Computed values

We ran revTPSS on HfZrGe$_2$O$_8$ in I$\bar{4}$ (+0.8% (001) biaxial strain) and found that its CBM effective mass is 0.77 mₑ.
When Ge$_3$Si$_3$N$_8$ in Cc (+1.5% (001) biaxial strain) is calculated with r²SCAN, the CBM effective mass is 0.35 mₑ.
We ran SCAN on ScInN$_2$ in P4/mmm and found that its CBM effective mass is 0.11 mₑ.
When La$_2$LuAlO$_6$ in C2/m (under uniaxial strain of -3.6% in the [010] direction, other dimensions fixed) is calculated with PBEsol, the CBM effective mass is 1.12 mₑ.
We ran optB88-vdW on NaH2N in I-4 (at 2 GPa) and found that its CBM effective mass is 0.45 mₑ.
We ran r²SCAN on Ca2GeO4 in Pbam and found that its CBM effective mass is 0.40 mₑ.
Experimentally, unstrained SnO2 (rutile, P42/mnm) has an electron mass of 0.24 m_e. We ran PBE on anatase-type tin dioxide (-1.5% (100) biaxial strain) and found that its CBM effective mass is 0.23 mₑ.
We ran PBEsol on SnC$_3$O$_8$ in C2/m and found that its CBM effective mass is 0.41 mₑ.
We ran PBE on KInS$_2$ in R$\bar{3}$m (+0.75% (0001) biaxial strain) and found that its CBM effective mass is 0.22 mₑ.
When scandium niobate (ScNbO$_4$) in P$\bar{4}$m2 is calculated with PBE (remark: doubtful), the CBM effective mass is 0.64 mₑ.
We ran PBE+D3(BJ) on Al3Ga2P4As in R3m and found that its CBM effective mass is 0.36 mₑ.
When SnGeS$_4$ in I$\bar{4}$ (uniaxial [100] strain of +1.6%) is calculated with PBE, the CBM effective mass is 0.38 mₑ.
When Ga$_4$AlAs$_5$ in I$\bar{4}$m2 is calculated with PBE, the CBM effective mass is 0.03 mₑ.
We ran PBEsol on double perovskite LiSr2ReO6 in Fm-3m (+3% uniaxial strain along [111], other dimensions held) and found that its CBM effective mass is 0.91 mₑ.
Measurements on SiC (α, wurtzite, P63mc) find an electron mass of 0.6 m_e. When 33R-silicon carbide is calculated with PBE (remark: doubtful: the k-points may have missed a band edge, or a crossing of bands), the CBM effective mass is 0.50 mₑ.
We ran PBE on SnGe$_4$Si$_7$ in Cm (uniaxial [010] strain of +2.25%) and found that its CBM effective mass is 0.13 mₑ.
We ran PBEsol on SnSi5C6 in Cm (-3.6% biaxial strain in the (001) plane) and found that its CBM effective mass is 0.36 mₑ.
When Pb2LaNbO6 in Pmm2 (-3% uniaxial strain along [001]) is calculated with PBEsol, the CBM effective mass is 0.40 mₑ.
We ran LDA on Li$_2$TaNbO$_6$ in R$\bar{3}$ and found that its CBM effective mass is 0.60 mₑ.
We ran RPBE on HfZr$_2$GeO$_8$ in P2/m and found that its CBM effective mass is 0.65 mₑ.
We ran r²SCAN on Pb$_3$Zn$_3$STe$_5$ in P3m1 and found that its CBM effective mass is 0.49 mₑ.
We ran PBEsol on SrAl$_2$SnO$_6$ in I$\bar{4}$2m and found that its CBM effective mass is 0.31 mₑ.
When SnSiO$_4$ in P2 is calculated with LAK, the CBM effective mass is 0.47 mₑ.
When Al$_8$P$_7$As in R3 is calculated with optB88-vdW, the CBM effective mass is 0.15 mₑ.
When a nanosheet of Zr$_2$S$_3$Se is calculated with PBEsol, the CBM effective mass is 0.42 mₑ.
When Sr$_3$P$_4$ in Fdd2 is calculated with PBEsol (remark: doubtful), the CBM effective mass is 0.74 mₑ.
When HgZnSe$_2$ in P$\bar{3}$m1 is calculated with r²SCAN+D3(BJ), the CBM effective mass is 0.13 mₑ.
We ran LDA on SnSi$_4$Ge$_5$ in I$\bar{4}$m2 (remark: doubtful: the gap is so narrow that the bands may be inverted) and found that its CBM effective mass is 0.28 mₑ.
We ran PBE on Na4AuCuP2 in C2/m (+1.5% biaxial strain in the (100) plane) (remark: doubtful) and found that its CBM effective mass is 0.24 mₑ.
We ran PBEsol on ScZnInC2 in P-4m2 (remark: doubtful: the gap is so narrow that the bands may be inverted) and found that its CBM effective mass is 0.20 mₑ.
We ran PBE on Na3VAs2Cl2 in Fmm2 (remark: doubtful) and found that its CBM effective mass is 3.50 mₑ.
We ran r²SCAN on Ba$_3$Sn$_2$ in P4$_3$2$_1$2 (uniaxial [001] strain of -0.5%) (remark: doubtful: the k-points may have missed a band edge, or a crossing of bands) and found that its CBM effective mass is 1.19 mₑ.